| Compound | Space group | Theory | Result |
|---|---|---|---|
| monoclinic ordered La3PTe0.5Se1.5 | No. 12 | hybrid DFT (HSE06) | calculated band gap with spin-orbit coupling 0.00 eV |
| monoclinic Ti5Sn2 | No. 12 | DFT (r2SCAN) | mean Bader charge (Ti) 0.59 e; mean Bader charge (Sn) -1.47 e |
| NASICON-type TlTi2(PO4)3 | - | DFT (r2SCAN) | nearest neighbours (P–O) 1.53 Å; nearest neighbours (Ti–O) 1.94 Å; nearest neighbours (Tl–O) 2.86 Å |
| Cs3KAu6S5 | P31m | r2SCAN+rVV10 | energy of formation -0.7 eV/atom |
| Y2Rh12P7 | P-3 | DFT (r2SCAN) | colour CIELAB (L*) 76; colour CIELAB (a*) 0.00; colour CIELAB (b*) 0.00; colour CIELAB (C*) 0.00 |
| orthorhombic Zr2Mn3Fe | No. 40 | DFT (r2SCAN) | field gradient Vzz (Zr) 2.21 ×10²¹ V/m²; field gradient's asymmetry (Zr) 0.64; quadrupole coupling size (Zr) 9.40 MHz; highest NQR line (Zr) 2.64 MHz; field gradient Vzz (Fe) -2.67 ×10²¹ V/m²; field gradient's asymmetry (Fe) 0.22 |
| orthorhombic NaSn3P3 | No. 26 | r2SCAN+rVV10 | mean Bader charge (Na) 0.84 e; mean Bader charge (Sn) 0.68 e; mean Bader charge (P) -0.96 e |
| triclinic C12H12FN5O3 | No. 2 | r2SCAN+rVV10 | electrons per atom (filled shells, C 2p) 2.5; band centre from the valence band top (filled shells, C 2p) -5.13 eV; electrons per atom (filled shells, H 1s) 0.6; band centre from the valence band top (filled shells, H 1s) -6.59 eV; electrons per atom (filled shells, O 2p) 4.8; band centre from the valence band top (filled shells, O 2p) -3.14 eV |